First-principles data

orthorhombic perovskite SrZrO3 [#62] / PBEsol (remark: doubtful) / harmonic average of the effective mass of holes over crystal directions: 3.662 mₑ
Mg2SnSiN4 [#82] / r²SCAN / harmonic average of the effective mass of holes over crystal directions: 1.085 mₑ
C12H8AuN5O3 [#5], (001) biaxial strain, ε = -1.5% / rVV10 / harmonic average of the effective mass of holes over crystal directions: 2.217 mₑ / strain energy: 0.828 meV/atom / avg. in-plane stress (+ = tension): -0.531 GPa
AgAlSiTe4 [#82], +2.4% strain along [001], no Poisson relaxation / LDA (remark: doubtful) / harmonic average of the effective mass of holes over crystal directions: 0.297 mₑ
SnSi5 [#21] / mBEEF / harmonic average of the effective mass of holes over crystal directions: 0.210 mₑ
KNaNb2O6 [#8] / WC (remark: doubtful) / harmonic average of the effective mass of holes over crystal directions: 1.540 mₑ
Ag3AsS4 [#121] / TASK (remark: doubtful) / harmonic average of the effective mass of holes over crystal directions: 0.930 mₑ
K2ZrTiO6 [Cm], +0.8% uniaxial strain along [100] / r²SCAN (remark: doubtful) / harmonic average of the effective mass of holes over crystal directions: 4.693 mₑ